With optB88-vdW, we obtain for PbSi4C (space group Imm2) (-1.2% uniaxial strain along [010]) a cell volume per atom of 20.1 A^3/atom.
Calculations on rhenium sulfide selenide (ReSeS) (space group P2/m, No. 10) with SCAN+rVV10 yield a D(E) averaged from about 0.4 eV below to about 0.4 eV above E_F of 0.325 states/eV per atom.
With PBEsol+DMFT, we obtain for MoW3 (space group Immm) (on the lattice of TaW3) a maximum PM-phase persistent d-shell moment of 0.111 Bohr magnetons, a maximum equal-time d-shell moment of 1.719 Bohr magnetons and an effective mass enhancement of 1.027.
Calculations on TlHCl2 (space group R-3m, No. 166) with PET-MAD-S 1.6 (machine-learned potential) yield a cell volume per atom of 32.5 A^3/atom.